Calculated properties

| formula | case | method | transition-state interatomic distance of the Ni–O bond made in the reaction [Å] | TS bond length of the Ni–C bond that is cleaved [Å] | lower-bound estimate of the transition structure's imaginary frequency [cm-1] |
|---|---|---|---|---|---|
| alpha-cristobalite SiO2 (101) surface, single silanol coverage 4.9 /nm² | reaction Ni(CO)4 → Ni(CO)3* + CO (neutral ligand's displacement), in-plane supercell area 1.63 nm² | r2SCAN+rVV10 | 2.81 | 2.93 | 42 |